1. orthorhombic MoTa₂ZrB₄ [Pmm2, orthorhombic]: PET-MAD-S 1.6 (machine-learned potential) heat of formation -0.77 eV/atom
2. MgHfIrGa [F-43m]: PET-OMAD-S (machine-learned potential) heat of formation -0.50 eV/atom